Simulation summary

Compound; Space group; Case; Method; Electron work function [eV]
PtV2S6; C2/m; sheet, 2 layers; MGGAC; 5.88